{"formula": "AlIr6Nb2Si3", "sg": "I4mm", "xc": "DFT (PBEsol)", "remark": "doubtful", "excess enthalpy over a mechanical mixture of P4/mmm NbIr3Al2 and P4/mmm NbIr3Si2 [meV per atom]": -15.48}